ZrSe (No. 129) was studied in DFT (PBEsol) (remark: doubtful), where its average Fermi velocity equals 3.142 10⁵ m/s.
NiCaGeH (No. 129) was studied in DFT-LDA, where its DOS near EF (about ±0.2 eV) equals 0.348 states/eV per atom.
V2Sn (I4/mmm) was studied in AM05, where its DOS near EF (about ±0.2 eV) equals 0.671 states/eV per atom and its average Fermi velocity equals 3.288 10⁵ m/s.
Within optB88-vdW, Al2CdZnCl8 (No. 1) is found to have a me* of 0.72 m₀.
Pt2HfCa (No. 123) was studied in PET-OMat-S (machine-learned potential), where its Voigt–Reuss–Hill shear modulus equals 37.59 GPa, its VRH-averaged elastic modulus E equals 100.2 GPa, its elastic constant C11 equals 152.5 GPa, its elastic constant C12 equals 94.69 GPa, its elastic constant C13 equals 66.84 GPa and its elastic constant C33 equals 142.5 GPa.
Within r2SCAN meta-GGA, TaTiPd2 (P4mm) is found to have a V/N of 16.0 Å³/atom.
SnMn3Nb2 (No. 166) (using the Nb2Mn3Ge cell parameters) was studied in r2SCAN meta-GGA, where its average distance from each atom to its closest neighbor equals 2.603 Å and its average distance from the Sn site to its 6 nearest neighbors equals 2.468 Å.
Within DFT (PBEsol), Ru2YP2 (No. 139) is found to have a DOS near EF (about ±0.2 eV) of 0.376 states/eV per atom.